DFT results

OH-terminated amorphous HfO2 (6.7 OH nm⁻²), reaction O-H* + Hf(NMe2)4 → O-Hf(NMe2)3* + HNMe2 (Hf(NMe2)4 = tetrakis(dimethylamido)hafnium) at a full inhibitor layer of 1,2-ethanedithiol (bound by ethanedithiol + OH* → C2H5S2* + H2O; 3.3 per nm²), less one molecule per cell,, lateral cell area: 1.19 nm²; HSE06-D3(BJ)//r²SCAN+rVV10 (remark: not checked against measurements; from a constrained structure, not a true saddle; one patch of a glass that a learned potential made); energy of the transition state with respect to the separated reactants -1.59 eV; increase in TS energy caused by the inhibitor, relative to the uninhibited surface, each at its best site 0.46 eV
bare ruthenium(0001), reaction Ru(EtCp)2 → C14H17Ru* + H* (by C-H scission; Ru(EtCp)2 = bis(ethylcyclopentadienyl)ruthenium) at a full inhibitor layer of 1-octanethiol (bound by OctSH → C8H17S* + ½ H2; 5.7 per nm²), lateral cell area: 1.57 nm²; optB88-vdW//r²SCAN+rVV10 (remark: not checked against measurements; from a constrained structure, not a true saddle; the inhibitors move aside, over an unknown barrier); energy of the transition state with respect to the separated reactants 8.42 eV; ΔE‡ (from the adsorbed state) 9.03 eV; increase in TS energy caused by the inhibitor, relative to the uninhibited surface, each at its best site 10.09 eV